Task: estimate the rVV10 result for MoSTe in No. 8 (-1.5% uniaxial strain along [010]).
Answer: wavenumber of the lowest-lying optical phonon at the Brillouin zone centre (negative if imaginary) 75.75 cm^-1

Task: estimate the r2SCAN+D4 result for ordered Rb0.5Na0.5MgAs in No. 99 (on the lattice of KNaMg2As2).
Answer: total (electronic + ionic) dielectric constant 13.0